{"formula": "C on O's site with added H near the interface of amorphous SiO2 on amorphous InGaZnO4 (model 2)", "case": "3.4 Å into the amorphous InGaZnO4 from interface 2", "xc": "TASK", "remark": "one site in one model; the glass itself may hold the carrier; the passivant doesn't stay bonded at the defect; includes a wider rearrangement of the stack; an unsure charge correction; the same calculation in HSE06 missed its lab check", "thermodynamic transition level ε(+7/-1) relative to the valence band maximum of amorphous InGaZnO4 [eV]": 1.53}